Q: What does r²SCAN give for MnPdTiSe4 in Cm?
A: The rms displacement at 298 K (Ti, a) is 0.107 Å, the rms displacement at 298 K (Ti, b) is 0.098 Å, the rms displacement at 298 K (Ti, c) is 0.093 Å, the rms displacement at 298 K (Se, a) is 0.107 Å, the rms displacement at 298 K (Se, b) is 0.099 Å and the rms displacement at 298 K (Se, c) is 0.097 Å.

Task: estimate the r²SCAN result for FeCoPt6 in P4/mmm.
Answer: field gradient's asymmetry (Co) 0.57